{"compound": "LaCl3", "space_group": "P63/mmc", "method": "PBEsol+D3(BJ)", "mean atomic volume [Å^3/atom]": 23.2}
{"compound": "CuPtNi2Al2", "space_group": "Amm2", "method": "EAM (force field)", "lowest zone-center optical phonon frequency (negative if imaginary) [1/cm]": 105.0}
{"compound": "rhombohedral Hf-Cr-Mn compound Hf2CrMn3", "space_group": "R-3m", "system": "biaxially strained by -1.2% in the (10-10) plane", "method": "DFT (r2SCAN)", "remark": "doubtful", "magnetization M [μB/atom]": 0.52}
{"compound": "La3NbO7", "space_group": "Pnma", "system": "+2.4% biaxial strain in the (100) plane, other dimensions held", "method": "DFT (r2SCAN)", "hole eff. mass (directional harmonic avg.) [m_0]": 3.237, "strain energy [meV per atom]": 13.70, "average in-plane normal stress (+ tensile, − compressive) [GPa]": 5.720}
{"compound": "CdClI", "space_group": "P21/m", "system": "+3.6% uniaxial strain along [001], other dimensions held", "method": "rev-vdW-DF2", "remark": "doubtful", "hole eff. mass (directional harmonic avg.) [m_0]": 0.706}
{"compound": "tetragonal Mn3P (manganese phosphide)", "space_group": "I-4", "system": "ε_[001] = +1.6%, uniaxial", "method": "DFT (PBEsol)", "remark": "doubtful", "density of states N(E) averaged over approximately E_F ± 0.4 eV [states/eV per atom]": 1.171, "largest single-site spin moment (m_max) [μ_B]": 0.729, "strain energy [meV per atom]": 2.930}
{"compound": "tetragonal Pd2AgSb (palladium silver antimonide)", "space_group": "P4/mmm", "method": "MACE-MPA-0 (machine-learned potential)", "formation energy per atom [eV/atom]": -0.26}
{"compound": "tetragonal C5H12S4", "space_group": "I-4", "method": "r2SCAN+rVV10", "calculated energy band gap [eV]": 4.59}
{"compound": "Ba2MnO3", "space_group": "P-3m1", "system": "at 8 GPa", "method": "DFT (r2SCAN)", "largest single-site spin moment (m_max) [μ_B]": 4.508}
{"compound": "trigonal MgSb4Te7", "space_group": "P-3m1", "method": "r2SCAN+rVV10", "hole eff. mass (directional harmonic avg.) [m_0]": 0.154}
{"compound": "triclinic Sc2Si4O11", "space_group": "P-1", "system": "ε_[100] = -1.6%, uniaxial", "method": "evGW@r2SCAN", "calculated energy band gap [eV]": 8.29}
{"compound": "trigonal Mg2ScAs2 (magnesium scandium arsenide)", "space_group": "P-3m1", "method": "r2SCAN+D3(BJ)-ATM", "mean atomic volume [Å^3/atom]": 20.5}
{"compound": "tetragonal Ce2CuO4 (cerium copper oxide)", "space_group": "I4/mmm", "method": "DFT (LDA)", "calculated energy band gap [eV]": 0.00}
{"compound": "cubic NaBaCoH6 (sodium barium cobalt hydride)", "space_group": "F-43m", "system": "shear strain of +3.38% between the [110] and [001] directions", "method": "DFT (PBEsol)", "calculated minimum direct energy gap [eV]": 1.868}
{"compound": "orthorhombic HfTi2Fe3Ir3Ga3", "space_group": "Imm2", "method": "PET-OMat-S (machine-learned potential)", "formation energy per atom [eV/atom]": -0.60}
{"compound": "trigonal ordered In0.5Ga0.5S", "space_group": "P3m1", "system": "keeping the InGaSe2 lattice", "method": "HSE06+D3", "calculated energy band gap [eV]": 1.47}
{"compound": "triclinic C6H8O4", "space_group": "P1", "system": "biaxially strained by +1.2% in the (010) plane", "method": "rVV10", "remark": "doubtful", "electron effective mass [m_0]": 2.73}
{"compound": "Ag2CuAl2", "space_group": "I4/mmm", "method": "hybrid DFT (HSE06)", "formation energy per atom [eV/atom]": -0.02}
{"compound": "orthorhombic Al3N2As", "space_group": "Cmc21", "system": "biaxially strained by +2.25% in the (001) plane", "method": "PET-OMAD-S (machine-learned potential)", "strain energy [meV per atom]": 12.35, "average in-plane normal stress (+ tensile, − compressive) [GPa]": 6.322}
{"compound": "tetragonal Ta-Rh-Au compound TaRhAu", "space_group": "I4mm", "method": "MACE-MPA-0 (machine-learned potential)", "lowest zone-center optical phonon frequency (negative if imaginary) [1/cm]": 112.5}
{"compound": "cubic NiPt3Si8 (nickel platinum silicide)", "space_group": "Pm-3m", "system": "biaxially strained by -1.2% in the (110) plane", "method": "DFT (PBEsol)", "remark": "doubtful", "strain energy [meV per atom]": 1.026}
{"compound": "zinc-blende VS", "method": "PBEsol+DMFT", "long-time d-shell moment in the paramagnet (maximum over sites) [μ_B]": 2.433, "maximum equal-time d-shell moment [μ_B]": 2.778}
{"compound": "rhombohedral ordered Ta0.25Nb0.75Fe2", "space_group": "R3m", "system": "FM spin arrangement", "method": "DFT (PBEsol)", "mean atomic volume [Å^3/atom]": 12.5}
{"compound": "rhombohedral Pb7STe6", "space_group": "R-3m", "system": "at a pressure of 2 GPa", "method": "DFT (PBEsol)", "calculated energy band gap [eV]": 0.43}
{"compound": "tetragonal Ir-Cu-Zn-Ga compound IrCuZnGa", "space_group": "I-4m2", "system": "biaxially strained by +2.4% in the (001) plane", "method": "DFT (r2SCAN)", "density of states N(E) averaged over approximately E_F ± 0.2 eV [states/eV per atom]": 0.331, "avg. Fermi velocity v_F [10⁵ m/s]": 7.435, "strain energy [meV per atom]": 5.790, "average in-plane normal stress (+ tensile, − compressive) [GPa]": 2.129}
{"compound": "tetragonal Cs5AuO2Te", "space_group": "P4/mmm", "method": "MACE-MPA-0 (machine-learned potential)", "mean atomic volume [Å^3/atom]": 40.4}
{"compound": "Ir3Co", "space_group": "I4/mmm", "system": "-1% uniaxial strain along [001]", "method": "DFT (LDA)", "density of states N(E) averaged over approximately E_F ± 0.2 eV [states/eV per atom]": 1.235, "avg. Fermi velocity v_F [10⁵ m/s]": 4.180, "largest single-site spin moment (m_max) [μ_B]": 0.000}
{"compound": "tetragonal ZrFeSi (zirconium iron silicide)", "space_group": "P4/nmm", "method": "DFT (r2SCAN)", "calculated energy band gap [eV]": 0.00}
{"compound": "Pt2Cu3", "space_group": "R-3m", "method": "mBEEF", "remark": "doubtful: it includes the strain energy of another functional's geometry", "formation energy per atom [eV/atom]": -0.07}
{"compound": "hexagonal Sc-Zr-V-Bi compound Sc3Zr3VBi2", "space_group": "P-62m", "method": "SOGGA", "mean atomic volume [Å^3/atom]": 21.9}
{"compound": "triclinic C10H20MgO12", "space_group": "P-1", "system": "at a pressure of 0.5 GPa", "method": "HSE06+D3(BJ)", "remark": "doubtful", "hole eff. mass (directional harmonic avg.) [m_0]": 3.984}
{"compound": "cubic Ta-Ir compound TaIr7", "space_group": "Fm-3m", "method": "GFN1-xTB (tight binding)", "remark": "without LO-TO splitting", "highest-frequency Γ mode without LO–TO splitting [1/cm]": 152}